As1 Cs2 I1 Rb2 [Cm]; MS-PBEl (remark: doubtful: it includes the strain energy of another functional's geometry); energy of mixing from Cs4AsI and Rb4AsI in the R-3m structure 3.873 meV/atom